r²SCAN gives ThTi2O6 (thorium titanate) (C2/c) (at a temperature of 300 K) a 50% quantile of the κL-weighted phonon frequency distribution of 57 cm^-1 and a 90% quantile of the κL-weighted phonon frequency distribution of 231 cm^-1.

r²SCAN predicts that RbBiO2 (C2/c) (at 300 K) has a 50% quantile of the κL-weighted phonon frequency distribution of 29 cm^-1 and a 90% quantile of the κL-weighted phonon frequency distribution of 280 cm^-1.

r²SCAN gives BeIn2S4 (I-42m) (at a temperature of 300 K) a 50% quantile of the κL-weighted phonon frequency distribution of 34 cm^-1 and a 90% quantile of the κL-weighted phonon frequency distribution of 74 cm^-1.

r²SCAN predicts that Ba3MgSb2O9 (P-3m1) (at a temperature of 300 K) has a 50% quantile of the κL-weighted phonon frequency distribution of 61 cm^-1 and a 90% quantile of the κL-weighted phonon frequency distribution of 186 cm^-1.

r²SCAN predicts that AgPtTeO6 (C2/c) (at a temperature of 600 K) has a 50% quantile of the κL-weighted phonon frequency distribution of 66 cm^-1 and a 90% quantile of the κL-weighted phonon frequency distribution of 163 cm^-1.

r²SCAN gives ordered TiGe0.5Si1.5 (Pmmn) (at a temperature of 600 K) a 50% quantile of the κL-weighted phonon frequency distribution of 148 cm^-1 and a 90% quantile of the κL-weighted phonon frequency distribution of 292 cm^-1.

r²SCAN+rVV10 predicts that Sr4BiAsO (I4mm) (at a temperature of 300 K) has a 50% quantile of the κL-weighted phonon frequency distribution of 39 cm^-1 and a 90% quantile of the κL-weighted phonon frequency distribution of 203 cm^-1.

r²SCAN gives BiZrO4 (P-1) (at 300 K) a 50% quantile of the κL-weighted phonon frequency distribution of 46 cm^-1 and a 90% quantile of the κL-weighted phonon frequency distribution of 230 cm^-1.